formula, case, method, remark, "trap energy ET − EV for the +1/0 transition, with respect to the a-ZrO₂ valence band [eV]"
defect complex V_O + 2 H near the heterointerface of an amorphous ZrO₂ film on amorphous Al₂O₃, 0.1 Å into the amorphous Al2O3 from interface 1, TASK, one site in one model; a metastable level in HSE06; the same calculation in HSE06 missed its lab check, 1.98